Q: What does DFT (PBEsol) give for Mg substituting for Bi in Bi2Ge3O9 in P63/m (1 in 4) (remark: doubtful: the moment doesn't fit the electron count, so bands are partly filled on this k-mesh)?
A: The M_tot per cell is 0.527 Bohr magnetons and the highest spin magnetic moment among all atomic sites is 0.084 Bohr magnetons.

Task: estimate the DFT (LDA) result for Zn2AgMg4Sr in R-3m, rhombohedral.
Answer: electronic DOS in a window of about ±0.4 eV centered on the Fermi energy 0.432 states/eV per atom

Q: What does hybrid DFT (HSE06) give for a (100)-oriented surface of Na2FrSbS4 in I-42m, tetragonal (7.3 Å film)?
A: The calculated Eg (direct) is 3.381 eV.

Q: What does DFT (LDA) give for the (100) surface of stannite Cu2HgSiTe4 in I-42m (15.2 Å film)?
A: The electron affinity (EA) is 4.55 eV.

Q: What does hybrid DFT (HSE06) give for a (10-11)-oriented surface of magnesium zirconium trioxide in R-3, rhombohedral (8.8 Å film)?
A: The calculated Eg (direct) is 5.622 eV.

Q: What does PET-MAD-S 1.6 (machine-learned potential) give for Pt2Rh in I4_1/amd, tetragonal?
A: The formation enthalpy is -0.05 eV atom⁻¹.

Task: estimate the SCAN+rVV10 result for Ca4Sr3 in I4/mmm, tetragonal.
Answer: electronic DOS in a window of about ±0.2 eV centered on the Fermi energy 1.374 states/eV per atom

Task: estimate the PET-MAD-S 1.6 (machine-learned potential) result for Zn2IrTi in P2_1/m, monoclinic.
Answer: G_VRH 59.23 GPa, polycrystalline Young's modulus (Hill) 155.5 GPa, Poisson's ratio (Hill) 0.312, polycrystalline P-wave velocity 4.512 km/s, transverse sound velocity vt of the polycrystalline aggregate 2.357 km/s and Debye temperature from elastic wave velocities 322.4 K

Task: estimate the DFT (r2SCAN) result for Mg6STe4Se in C2, monoclinic (remark: doubtful: the cell and its end members may not have kept one structure).
Answer: mixing energy relative to Mg6SSe5 and Mg6STe5 in the C2/m structure 12.95 meV/atom

Q: What does DFT (PBEsol) give for AgCuPd6Fe2 in Cm, monoclinic?
A: The electronic DOS in a window of about ±0.4 eV centered on the Fermi energy is 0.806 states/eV per atom, the spin polarisation near the Fermi level is -31.09 % and the highest spin magnetic moment among all atomic sites is 3.002 Bohr magnetons.

Q: What does DFT (r2SCAN) give for Hf-site Mn (Mn_Hf) in cotunnite hafnium(IV) oxide (1 in 8)?
A: The energy of substitution is 6.29 eV.

Task: estimate the DFT (r2SCAN) result for a (101)-oriented surface of Co5TaTi4 in P4/mmm, tetragonal (11.4 Å film).
Answer: E_surf 2.82 J/m2

Task: estimate the hybrid DFT (HSE06) result for Sn substituting for Sb (site 2 of 2) in B5P2AsSb2 in R3m (1 in 6).
Answer: calculated occupied-unoccupied gap 0.000 eV

Q: What does rVV10 give for W3Ta2S8Se2 in Cm, monoclinic?
A: The electronic DOS in a window of about ±0.4 eV centered on the Fermi energy is 0.277 states/eV per atom.

Q: What does optB88-vdW give for AlRhCoTi in I-4m2, tetragonal?
A: The electronic DOS in a window of about ±0.4 eV centered on the Fermi energy is 0.655 states/eV per atom, the spin polarisation near the Fermi level is 28.35 % and the highest spin magnetic moment among all atomic sites is 0.758 Bohr magnetons.

Q: What does vdW-DF2 give for Ge-site B (B_Ge) (next to 4 Sn) in Sn5Ge7 in P3, trigonal (1 in 21) (remark: doubtful: it includes the strain energy of another functional's geometry)?
A: The energy of substitution is 1.04 eV.

Q: What does r2SCAN+SOC give for a (101)-oriented surface of ZrMgN2 in I4_1/amd, tetragonal (8.0 Å film)?
A: The electron affinity (EA) is 2.44 eV.

Task: estimate the DFT (r2SCAN) result for Mg-site In (In_Mg) (site 1 of 2) in β-magnesium molybdate (1 in 4).
Answer: energy of substitution 4.47 eV

Q: What does DFT (LDA) give for a neutral vacant Zn site (Va_Zn) in ZnHgSTe in I2_12_12_1, orthorhombic (32-atom cell, from the pure elements)?
A: The energy of formation is 2.33 eV.

Q: What does DFT (PBEsol) give for Zn3La2Mg3 in R3m, rhombohedral?
A: The minimum optical phonon frequency ω_min at the Γ point (imaginary modes negative) is 65.10 cm-1.

Task: estimate the DFT (r2SCAN) result for SnLiRbCl6 in P312, trigonal.
Answer: formation enthalpy -1.64 eV atom⁻¹

Task: estimate the DFT (PBEsol) result for a (100)-oriented surface of In2Nb5 in C2/m, monoclinic (14.9 Å film).
Answer: E_surf 2.10 J/m2

Task: estimate the DFT (r2SCAN) result for Ca substituting for Y in YVOSe2 in C2/m (1 in 6).
Answer: cell length a 11.52 angstrom, length of lattice vector b 3.689 angstrom, lattice parameter c 8.505 angstrom, average of the 3 shortest interatomic distances from the doping site 2.369 angstrom and volume change per atom 0.001 %

Q: What does DFT (r2SCAN) give for Ga3AlPt12 in P-42m, tetragonal?
A: The density is 17.90 g/cm^3, the average nearest-neighbor distance ⟨dNN⟩ is 2.599 angstrom, the cell length a is 5.500 angstrom, the lattice parameter c is 7.903 angstrom, the mean separation ⟨d⟩ between aluminum and its 12 closest neighbors is 2.764 angstrom and the mean separation ⟨d⟩ between gallium and its 12 closest neighbors is 2.774 angstrom.